## GaAlSb2 [R3m]
r²SCAN+rVV10 results
theoretical density: 4.90 g cm⁻³
energy relative to competing phases: 3 meV/atom
cohesive energy: 3.31 eV per atom

## celestine (SrSO4) [Pnma]
r2SCAN results
theoretical density: 3.96 g cm⁻³
energy relative to competing phases: -324 meV/atom
cohesive energy: 5.11 eV per atom
lab value: density = 3.96 g/cm³ (α, rhombic, 293 K)